Computed values

α-cristobalite SiO2(101) with 4.9 single silanols per nm², band of the Al-O stretch of O bonded to Al and Hf (mixed with the Hf-O stretch of OH bonded to Hf; one mode per cell) at the reacting site after the step Hf-O-H* + AlMe3 → Hf-O-AlMe2* + CH4 (earlier: HfCl4 binds at O-H and loses Cl as HCl, then H2O replaces the grafted group's Cl with OH, releasing HCl (three times)), 1.6 nm² cell by DFT (PBEsol) (remark: not checked against measurements; the product may have lower forms; less sure, as it couples to atoms that were held; rough, from few k-points) → infrared intensity (per cell, summed over both in-plane directions) 220 km/mol